Computed values

harmonic transition-state theory on rev-vdW-DF2 predicts that HCOOH(ads) → COOH(ads) + H(ads) on Mo(110) at a F precoverage of 10.7 nm⁻² (slab cell with a surface area of 1.12 nm²) (remark: this method missed its lab check on clean surfaces' barriers; the layer has a lower arrangement that the search missed; the barrier may be too high, as the path starts above the reactants' lowest state; the layer rearranges into a higher form than its reference, and a lower one may exist; any barrier to entering the layer is left out) has a log10 of the probability of reaction per impinging gas molecule at 300 °C, provided the layer does not block it of 0.0.
harmonic transition-state theory on optB88-vdW//rev-vdW-DF2 gives the reaction Ru(Me-amd)2(CO)2* → Ru(CH3NC(CH3)NCH2)(Me-amd)(CO)2* + H* on Ru(0001) precovered with 10.1 H per nm² (1.59 nm² cell, Me-amd: N,N'-dimethylacetamidinate) (remark: the same calculation in rev-vdW-DF2 missed its lab check on clean surfaces' barriers; the search may have missed a lower arrangement of the layer; any barrier to entering the layer is left out; may be too fast, as any rise to the separated fragments isn't counted) a log10 of the probability of reaction per impinging gas molecule at 300 °C, provided the layer does not block it of 0.0.
harmonic transition-state theory on rev-vdW-DF2 predicts that the reaction Rh(C2H4)2(Cp)* → Rh(cyclo[CCHCHCHCH])(C2H4)2* + H* on Rh(211) precovered with 15.7 H per nm² (slab cell with a surface area of 1.78 nm²) (remark: this method missed its lab check on clean surfaces' barriers; any barrier to entering the layer is left out; may be too fast, as any rise to the separated fragments isn't counted) has a log10 of the probability of reaction per impinging gas molecule at 300 °C, provided the layer does not block it of -1.0.